DFT results

According to revTPSS, Cu2MgSe4Si [Pmn2_1, no. 31] (-4.5% uniaxial strain along [100]) has a hole mass (harmonic mean over directions) of 0.472 m_e.
According to PBE, GeN8Si4Ti [Pm, no. 6] has a hole mass (harmonic mean over directions) of 1.053 m_e.
At the r²SCAN level, MgZn3O4 [Pmm2] (+1.6% uniaxial strain along [100]) (remark: doubtful) shows a hole mass (harmonic mean over directions) of 0.715 m_e.
At the PBEsol level, SiGe5N8 [Pm] (remark: doubtful) shows a hole mass (harmonic mean over directions) of 5.838 m_e.
According to PBEsol, GeIn2O7Si [Cm, no. 8] (remark: doubtful) has a hole mass (harmonic mean over directions) of 2.362 m_e.
According to PBE+D4, In3AlGa2P6 [P31m] (+2% biaxial strain in the (0001) plane, other dimensions held) has a hole mass (harmonic mean over directions) of 0.213 m_e.
At the PBE+D3(BJ) level, HfPt3S8 [C2/m, no. 12] (on the lattice of HfPt3Se8) (remark: doubtful) shows a hole mass (harmonic mean over directions) of 1.652 m_e.
According to optB88-vdW, BiSbS3 [C2] (+1% biaxial strain in the (001) plane) has a hole mass (harmonic mean over directions) of 0.662 m_e.
According to PBEsol, cubic perovskite GeO3Ti (remark: doubtful) has a hole mass (harmonic mean over directions) of 1.429 m_e.
At the PBE level, TlPbI3 [Pm-3m] (at 4 GPa) shows a hole mass (harmonic mean over directions) of 0.061 m_e.
According to PBEsol, Cl4Cs2Hg [P2_1, no. 4] (remark: doubtful) has a hole mass (harmonic mean over directions) of 1.414 m_e.
At the mBJ level, 15R-SZn shows a hole mass (harmonic mean over directions) of 0.592 m_e. In the lab, SZn (phase not stated) shows a hole mass of 0.57 m_e (average weighted mass).